We ran DFT (r2SCAN) on Ni at the symmetric [1-100] tilt grain boundary with (11-21) boundary plane in hcp Ru (one solute per 0.84 nm² of boundary area) (remark: not checked against measurements; the host has moments that may be an artifact) and found that its free-surface segregation energy from a substitutional site in bulk Ru (negative if bound) (solute at its most stable site on either fracture surface) is -0.85 eV.